{"formula": "skippenite (Bi2Se2Te)", "case": "Zn dopant on a Bi site (Zn_Bi), substituted fraction x = 1/14", "xc": "N12", "remark": "doubtful: it includes the strain energy of another functional's geometry", "substitution energy E_sub [eV]": 0.6}
{"formula": "cubic MnRhPtAl", "sg": "#216", "case": "(110) facet, 4.3-Å-thick slab", "xc": "DFT (PBEsol)", "magnetic moment [μB/atom]": 1.1}
{"formula": "PbSn4S5", "sg": "I4", "xc": "hybrid DFT (HSE06)", "volume per atom [Å^3/atom]": 25}
{"formula": "orthorhombic BaMg6Ag2Au2", "sg": "#38", "xc": "DFT (r2SCAN)", "theoretical energy gap [eV]": 0.0}
{"formula": "orthorhombic VSe5", "sg": "#63", "case": "two-dimensional (2D) nanosheet, layer count 2", "xc": "HSE12s", "remark": "doubtful: the k-mesh, or the interpolation on it, may be too coarse", "DOS within ~0.2 eV of EF [states/eV per atom]": 0.067}
{"formula": "La3RhPt2In3", "sg": "P31m", "case": "neutral In interstitial, 27-atom cell, from the pure elements", "xc": "DFT (PBEsol)", "remark": "doubtful: a label or description may not fit the structure that was computed", "defect formation enthalpy ΔHf [eV]": 2.4}
{"formula": "MgRh4Zn3", "sg": "R-3m", "case": "neutral Rh-on-Mg antisite, 32-atom cell, from the pure elements", "xc": "hybrid DFT (HSE06)", "remark": "doubtful: it includes the strain energy of another functional's geometry", "defect formation enthalpy ΔHf [eV]": 1.7}
{"formula": "tetragonal AlAsS4", "sg": "#82", "xc": "DFT (PBEsol)", "me* [mₑ]": 0.62}
{"formula": "hexagonal ordered Cs0.5Rb0.5YSe2", "sg": "#187", "case": "(11-20) facet, 10.4-Å-thick slab", "xc": "N12-SX", "theoretical minimum direct band gap [eV]": 2.752}
{"formula": "monoclinic PbCO2Cl", "sg": "#12", "case": "I dopant on a Cl site (I_Cl), substituted fraction x = 1/8", "xc": "rVV10", "remark": "doubtful: it includes the strain energy of another functional's geometry", "substitution energy E_sub [eV]": 1.2}
{"formula": "ScZr8", "sg": "I4/mmm", "xc": "MACE-MPA-0 (machine-learned potential)", "volume per atom [Å^3/atom]": 23}
{"formula": "monoclinic NaAuSe2", "sg": "#14", "xc": "DFT (PBEsol)", "theoretical energy gap [eV]": 0.9}